The (001) face of lanthanum diarsenide in P2_1/c, No. 14 (t_film = 20.3 Å) was studied in HSE06 hybrid DFT, where its electron affinity χ equals 3.2 eV. The neutral Os vacancy in cubic OsBaO3 (pure-element reservoirs, 35-atom supercell) was studied in HSE06 hybrid DFT (remark: doubtful: it includes the strain energy of another functional's geometry), where its formation energy equals -1.7 eV. Within DFT (PBEsol), a neutral interstitial H atom in Ti2Si3 in Fmmm, No. 69 (30-site supercell) is found to have a density of states within about 0.4 eV of the Fermi energy of 0.351 states/eV per atom. Within HSE06 hybrid DFT, the (110) face of gadolinium digermanate in C2/m, No. 12 (t_film = 11.1 Å) is found to have a largest atomic spin magnetic moment of 6.844 μ_B. The (110) face of Ni2TaHf3 in Fmm2, No. 42 (t_film = 8.8 Å) was studied in BEEF-vdW (remark: doubtful: it includes the strain energy of another functional's geometry), where its γ_surf equals 2.2 J/m². Within r2SCAN meta-GGA, the (010) face of AlGa3BAs5 in Cm, No. 8 (t_film = 5.8 Å) is found to have a γ_surf of 0.8 J/m². Within HSE06+D3(BJ), a sheet of GaIn7Se8 in Cm, No. 8 (1-layer) is found to have a calculated minimum direct band gap of 2.463 eV and a hole conductivity effective mass (directional harmonic mean) of 3.955 m_0. Ge4TeSe3 in R-3m was studied in rVV10, where its polycrystalline shear modulus in the Voigt-Reuss-Hill approximation equals 17.53 GPa, its E_Hill equals 43.75 GPa, its c11 equals 88.06 GPa, its c12 equals 25.95 GPa, its c13 equals 14.49 GPa and its c33 equals 25.41 GPa. Ga3In3S2Te4 in Cm, No. 8 was studied in GW (G0W0 from PBEsol), where its calculated minimum direct band gap equals 1.544 eV. Within SG4, the (010) face of Sc6PAs5 in C2/m, No. 12 (t_film = 11.4 Å) (remark: doubtful: it includes the strain energy of another functional's geometry) is found to have a γ_surf of 1.5 J/m². In-site Hg (site 2 of 3) in In2PAs in I2_12_12_1, No. 24 (1 of 16 replaced) was studied in r2SCAN meta-GGA, where its lattice parameter along the a axis equals 5.986 Å, its lattice parameter b equals 5.987 Å, its c equals 24.14 Å, its mean dopant-site bond length (CN = 4) equals 2.600 Å and its change in average atomic volume equals -0.168 %. Within r2SCAN meta-GGA, Zr substituting for Co in Fe2CoGe in F-43m (1 in 8) (remark: doubtful) is found to have a M_tot per cell of 46.74 μ_B. Se-site S (6-fold site) in ZrCuCsSe3 in Cmcm, No. 63 (1 of 18 replaced) was studied in r²SCAN+rVV10, where its calculated max. energy gap near E_F equals 0.549 eV and its calculated E_gap (HOMO-LUMO) equals 0.549 eV. The (001) surface of CrBr2 in P42/mnm (9.4 Å film) was studied in TM, where its largest atomic spin magnetic moment equals 3.820 μ_B. Ba3Na3AsSb2 in P-62m, No. 189 was studied in r2SCAN meta-GGA, where its mean atomic volume equals 34 Å³ per atom. A neutral Te-on-I antisite in Rb2TeBr4I2 in I4/m (36-atom cell, from the pure elements) was studied in DFT (PBEsol), where its formation energy equals 2.1 eV. yttrium oxyorthogermanate in C2/c, No. 15 was studied in HSE06 hybrid DFT, where its enthalpy of formation equals -3.1 eV/atom. Within SevenNet-0 (machine-learned potential), LaCaPTe in R3m, No. 160 is found to have an enthalpy of formation of -1.6 eV/atom. HgCa2Br6 in C2/m, No. 12 was studied in HSE06+D3(BJ), where its calculated max. energy gap near E_F equals 3.046 eV and its calculated E_gap (HOMO-LUMO) equals 3.046 eV. Within r²SCAN+D3(BJ)-ATM, PdCsO6I in P312, No. 149 is found to have a mean atomic volume of 17 Å³ per atom. Fr2HCl in R-3m, No. 166 was studied in HSE06 hybrid DFT, where its calculated max. energy gap near E_F equals 3.808 eV and its calculated E_gap (HOMO-LUMO) equals 3.808 eV. The neutral Sc vacancy (site 2 of 2) in Sc6Sb3AsSe2 in C2/m, No. 12 (pure-element reservoirs, 36-atom supercell) was studied in DFT-LDA (remark: doubtful: it includes the strain energy of another functional's geometry), where its formation energy equals 2.8 eV. Ga2SiTe in I-42d, No. 122 was studied in DFT-LDA, where its calculated bandgap energy equals 0.7 eV. Within DFT-LDA, the neutral Hg vacancy in HgNaCsTe2 in I-4m2, No. 119 (pure-element reservoirs, 45-atom supercell) (remark: doubtful: it includes the strain energy of another functional's geometry) is found to have a formation energy of 1.9 eV. Mo8WTa3 in Immm, No. 71 was studied in EAM (force field), where its mean atomic volume equals 16 Å³ per atom. Within DFT (PBEsol), the (100) face of Ir5Ru in Cmmm, No. 65 (t_film = 7.6 Å) is found to have an electron work function of 5.6 eV. Within HSE06 hybrid DFT, AlB2-type hafnium diboride (remark: doubtful: it includes the strain energy of another functional's geometry) is found to have an enthalpy of formation of -1.1 eV/atom. As measured, it has a formation enthalpy of -329 kJ/mol (298 K). The (110) face of Pt4Rh4V in I4/mmm, No. 139 (t_film = 17.3 Å) was studied in HSE06 hybrid DFT, where its calculated bandgap energy equals 0.0 eV. Within HSE06 hybrid DFT, the neutral Cd vacancy (site 2 of 4) in HgCd4SSe4 in Imm2, No. 44 (30-site supercell) is found to have a calculated max. energy gap near E_F of 1.346 eV and a calculated E_gap (HOMO-LUMO) of 0.000 eV. Within DFT-LDA, a neutral Te self-interstitial in MnTe2S6 in C2/m, No. 12 (27-site supercell) (remark: doubtful: the moment doesn't fit the electron count, so bands are partly filled on this k-mesh) is found to have a M_tot per cell of 8.706 μ_B and a largest atomic spin magnetic moment of 3.221 μ_B. Within MGGAC, a (111) film of molybdenum(IV) oxide (≈8-Å-thick layer) is found to have an electron affinity χ of 4.1 eV. Within HSE06 hybrid DFT, Pt substituting for Pd (8-fold site) in MgY2Pd3Al4 in P-4m2 (1 in 12) is found to have an energy of substitution of -0.6 eV.